Calculated properties

* wurtzite ZnO (P63mc), Y on Zn's site: r²SCAN with HSE06 band edges (remark: further charges may be stable) transition level below conduction band (+1/0) 0.03 eV
* hexagonal ordered W0.75Mo0.25S2 (P-6m2), neutral S vacancy, site 2h at 1/3 2/3 0.44, S-rich: r²SCAN+rVV10 formation energy 3.10 eV
* wurtzite GaP, P-on-Ga antisite defect: DD-RSH-CAM transition level above valence band (+2/+1) 1.01 eV, transition level below conduction band (+2/+1) 1.28 eV, transition level above valence band (+1/0) 1.13 eV, transition level below conduction band (+1/0) 1.17 eV, transition level above valence band (0/-1) 1.98 eV, transition level below conduction band (0/-1) 0.31 eV
* La2O2Te (I4/mmm), (001) surface, ending in half a plane of Te over La, from the bulk band edges: hybrid DFT (HSE06) electron affinity 3.60 eV